| Formula | Space group | Case | experiment | Functional | Remark | Result |
|---|---|---|---|---|---|---|
| Co2TaAl | Fm-3m | - | - | the RPA on formation and cohesion (on r2SCAN's orbitals) | from ferromagnetic hcp Co | formation energy E_f at the RPA level -0.392 eV per atom |
| TiFe | Pm-3m | - | - | r2SCAN, Reuss's bound at 300 K | - | Reuss bulk modulus K_R at 300 K (r2SCAN) 200.7 GPa |
| Ag3Se4Ta | #215 | - | - | r2SCAN+rVV10 | - | net spin moment 0.0 Bohr magnetons per atom |
| Sr10MnRu4O20 | I4/mmm | - | - | r2SCAN | - | bulk modulus K 142 GPa |
| Mn2O5Sr2 | #55 | - | - | HSE06 | - | calculated band gap E_g 3.1 eV |
| ordered ZnSiAs0.5P1.5 | #5 | - | - | AFQMC on cohesion (against r2SCAN) | - | ΔE_coh (AFQMC − DFT) 0.05 eV per atom |
| iron(II) ultraphosphate | #2 | - | - | r2SCAN+U | - | ρ 2.90 g cm⁻³; signed distance to the hull of all other phases (positive above) -5 meV/atom |
| Co4Fe3Ga | #123 | - | - | r2SCAN | - | modulus of rigidity 114 GPa; modulus of elasticity 290 GPa |
| As2CaMg2 | #164 | - | density 3.4 g/cm³ (Al2CaSi2 type, X-ray density) | HSE06 | - | calculated E_g (direct) 2.40 eV; ρ 3.39 g cm⁻³; signed distance to the hull of all other phases (positive above) -105 meV/atom |
| GaMnNi3 | #71 | (411) surface | - | r2SCAN | - | surface formation energy 2.1 J m⁻² |
| Bi2Ge3Se6 | R-3m | - | - | vdW-DF-cx | - | ρ 6.76 g cm⁻³; signed distance to the hull of all other phases (positive above) 8 meV/atom |
| B2 CuPd | #221 | - | - | r2SCAN | - | modulus of rigidity 50 GPa; modulus of elasticity 137 GPa |
| Co2ScTi | #225 | double counting: fixed, bands: pbesol, kelvin: 600 | - | PBEsol+DMFT at 600 K with a fixed double counting | - | magnetic-ion PDOS normalized to the total DOS at the poorer DMFT gap edge (0 when the gap is absent or determined by a wide band) 0.00 % |
| FePt2Ti | #139 | - | - | r2SCAN | - | bulk modulus K 219 GPa |
| Mn5Ga | Cmmm | - | - | r2SCAN+DMFT at 600 K with a fixed double counting | - | magnetic-ion PDOS normalized to the total DOS at the poorer DMFT gap edge (0 when the gap is absent or determined by a wide band) 0.00 %; site-averaged persistent magnetic moment μ_Mn in DMFT 3.13 μB |
| BeCd3S4 | #121 | - | - | r2SCAN | - | calculated band gap E_g 2.1 eV |
| Ca2O4V | #55 | - | - | spin-polarised G0W0@HSE06 | - | separation between the conduction band edge and the lowest unoccupied d level in G₀W₀ starting from HSE06 0.00 eV |
| Al3FeLu2 | #166 | - | - | r2SCAN | - | net spin moment 0.4 Bohr magnetons per atom |
| S2SeY2 | #62 | - | - | r2SCAN+rVV10 | - | net spin moment 0.0 Bohr magnetons per atom |
| C6Ti5V | #12 | - | - | r2SCAN | - | ρ 5.07 g cm⁻³; signed distance to the hull of all other phases (positive above) 6 meV/atom; cohesive energy 7.06 eV per atom; density of states at the Fermi level 0.22 per eV per atom |
| AlNi2Th | #51 | - | - | r2SCAN | - | E_form -0.5 eV per atom |
| Magnéli phase O9V5 | - | - | - | r2SCAN | - | net spin moment 0.5 Bohr magnetons per atom |
| YAlSe3 | Pm | - | - | r2SCAN+rVV10 | - | modulus of rigidity 19 GPa; modulus of elasticity 47 GPa |
| Mg5Sn2Sr | #71 | - | - | r2SCAN | - | net spin moment 0.0 Bohr magnetons per atom |